Computed values

Task: estimate the r²SCAN result for Ti2MoRu (Fm-3m).
Answer: density of states within about 0.2 eV of the Fermi energy 0.937 states/eV per atom, mean Fermi velocity ⟨vF⟩ 4.867 10⁵ m/s, isotropically averaged Drude plasma energy 7.166 eV and product of resistivity and electron mean free path, averaged over directions 6.059 10⁻¹⁶ Ω m²

Q: What does r2SCAN-L give for Sc3AlO (Pmmm)?
A: The density of states within about 0.2 eV of the Fermi energy is 0.565 states/eV per atom.